Within r2SCAN, the C$_{\mathrm{i}}$ defect in La$_9$Pt$_{26}$B$_{10}$ (space group I4/mmm) is found to have a binding energy of a single interstitial C atom of 0.91 eV, a relaxation volume of one C interstitial of 6.3 Å^3 and a change in total magnetization of the cell upon insertion of one C atom of 0.00 Bohr magnetons.
Within PBEsol, the C$_{\mathrm{i}}$ defect in TaNi$_{12}$Ge$_3$ (space group P4/mmm) is found to have a binding energy of a single interstitial C atom of -1.59 eV, a relaxation volume of one C interstitial of 8.4 Å^3 and a change in total magnetization of the cell upon insertion of one C atom of 0.00 Bohr magnetons.
Within r2SCAN, the C$_{\mathrm{i}}$ defect in ordered NiGe$_{0.5}$Si$_{0.5}$ (space group P2$_1$/m) is found to have a binding energy of a single interstitial C atom of -3.18 eV, a relaxation volume of one C interstitial of 10.7 Å^3 and a change in total magnetization of the cell upon insertion of one C atom of 0.00 Bohr magnetons.
Within r2SCAN, the C$_{\mathrm{i}}$ defect in Mg$_4$Ru$_3$Pt$_9$ (space group Pm$\bar{3}$m) is found to have a binding energy of a single interstitial C atom of 0.48 eV, a relaxation volume of one C interstitial of 4.9 Å^3 and a change in total magnetization of the cell upon insertion of one C atom of 5.18 Bohr magnetons.
Within r2SCAN, interstitial C in ZrNi4Zn (space group F-43m) is found to have a binding energy of a single interstitial C atom of -2.00 eV, a relaxation volume of one C interstitial of 8.0 Å^3 and a change in total magnetization of the cell upon insertion of one C atom of 0.00 Bohr magnetons.
Interstitial C in ZrNi4Ag (space group F-43m) was studied in r2SCAN (remark: sensitive to the k-mesh), where its binding energy of a single interstitial C atom equals -2.19 eV.
The C$_{\mathrm{i}}$ defect in Ni$_{18}$Ge$_7$Si$_2$ (space group P$\bar{6}$m2) was studied in r2SCAN, where its binding energy of a single interstitial C atom equals -2.89 eV, its relaxation volume of one C interstitial equals 7.0 Å^3 and its change in total magnetization of the cell upon insertion of one C atom equals 0.00 Bohr magnetons.
Within r2SCAN, the C$_{\mathrm{i}}$ defect in ScNi$_4$Si (space group Cmmm) is found to have a binding energy of a single interstitial C atom of -1.61 eV, a relaxation volume of one C interstitial of 10.2 Å^3 and a change in total magnetization of the cell upon insertion of one C atom of 0.00 Bohr magnetons.
Interstitial C in LaNi4Si (space group Cmmm) was studied in r2SCAN, where its binding energy of a single interstitial C atom equals -0.90 eV, its relaxation volume of one C interstitial equals 12.9 Å^3 and its change in total magnetization of the cell upon insertion of one C atom equals 0.00 Bohr magnetons.
Within r2SCAN, the C$_{\mathrm{i}}$ defect in D024 ThPd$_3$ is found to have a binding energy of a single interstitial C atom of -2.69 eV, a relaxation volume of one C interstitial of 12.0 Å^3 and a change in total magnetization of the cell upon insertion of one C atom of 0.83 Bohr magnetons.
The C$_{\mathrm{i}}$ defect in ordered Ni$_2$Ge$_{0.5}$Si$_{0.5}$ (space group P2$_1$/m) was studied in r2SCAN, where its binding energy of a single interstitial C atom equals -2.57 eV, its relaxation volume of one C interstitial equals 8.3 Å^3 and its change in total magnetization of the cell upon insertion of one C atom equals 0.00 Bohr magnetons.
Within revTPSS, the point defect C(i) in TbNi3GaB (space group P6/mmm) (remark: in a cell of 12 atoms) is found to have a binding energy of a single interstitial C atom of -1.48 eV and a relaxation volume of one C interstitial of 8.7 Å^3.